Computed values

crystal & system & functional & remark & calculated average majority-spin Ga s-level energy in the gap above the valence-band edge [eV] & calculated majority-spin Ga s in-gap band minimum relative to the VBM [eV] & calculated top of the spin-majority Ga s states within the gap relative to the valence band maximum [eV] & filling of the majority-spin gallium s level in the gap [%] & fraction of the majority-spin Ga s in-gap state localized on Ga [%] \\
\hline
Ga-doped cubic ZnS (F-43m) with 3.12% of the Zn sites substituted (8.0×10²⁰ cm⁻³) & regularly spaced neutral dopants, constrained to the pristine r2SCAN cell, no SO coupling & LAK on r²SCAN geometries & not checked against measurements & 2.70 & 2.54 & 2.74 & 100 & 40 \\